First-principles data

## (0001)-oriented AlN with three-quarters of a monolayer of fluorine atoms, referenced to the topmost aluminum layer, surface Al atom (bonded to 3 N, and to O of the adsorbate; 1.7 Å below the adsorbate-free surface's top heavy atom) beside intact adsorbed MeOH, coverage 1.00 per nm²
HSE06 ΔSCF on r2SCAN+rVV10 geometries results
remark: its lab check passed, but had no case like this; the slab has an unscreened polarization field; the slab's own field lowers the top's lines by roughly 0.55 eV against the substrate's; its calibration, in a metal, may not carry over; a bond of the surface opens
core-level Al 2p3/2 binding energy (from the vacuum level of the adsorbate-free surface, calibrated to one measured line): 80.41 eV

## hydroxyl-covered α-Al2O3(0001) bearing 5.1 bridging and 5.1 terminal OH per nm², surface Al atom (bonded to 4 O, and to N of the adsorbate; 1.6 Å below the adsorbate-free surface's top heavy atom) beside intact adsorbed aniline, coverage 0.73 per nm²
HSE06 ΔSCF on r2SCAN+rVV10 geometries results
remark: its calibration, in a metal, may not carry over; at best metastable, as a reacted form is lower; a bond of the surface opens
core-level Al 2p3/2 binding energy (from the vacuum level of the adsorbate-free surface, calibrated to one measured line): 80.36 eV

## hydroxylated (001) surface of monoclinic HfO2 with 7.6 bridging OH groups per nm², Al atom (in CH3AlCl; bonded to C and Cl, and to 3 O of the surface) of the adsorbed product of the step O-H* + AlMe2Cl → O-AlMeCl* + CH4, coverage 0.95 per nm²
PBEsol ΔSCF on r2SCAN+rVV10 geometries results
remark: its lab check passed, but had no case like this; its calibration, in a metal, may not carry over; the product may have lower forms
core-level Al 2p3/2 binding energy (from the vacuum level of the adsorbate-free surface, calibrated to one measured line): 78.41 eV